Computed values

* Rb2BaMgF6 (space group P21/c): r2SCAN distance to the next valence band 0.00 eV